DFT results

We ran optB88-vdW//r2SCAN+rVV10 on (cyclopentadienyl)tris(dimethylamido)hafnium adsorbed on a full inhibitor layer of butanal (bound by butanal → C4H7O* + ½ H2; 3.8 per nm²), less one molecule per cell, on clean (0001) facet of Ru (in-plane cell area 1.57 nm²) (remark: not checked against measurements; the inhibitors move aside, over an unknown barrier) and found that its molecular adsorption energy (negative if bound) is -1.14 eV. When the reaction [C6H6N]* + MoCl5 → Cl* + [C6H6N]MoCl4 at a full inhibitor layer of aniline (bound by aniline + OH* → C6H6N* + H2O; 4.2 per nm²) on amorphous HfO₂ surface with an OH density of 6.7 nm⁻² (in-plane cell area 1.19 nm²) is calculated with rev-vdW-DF2//r2SCAN+rVV10 (remark: not checked against measurements; one patch of a glass that a learned potential made), the reaction energy (from the separated reactants to the adsorbed products) is -1.68 eV.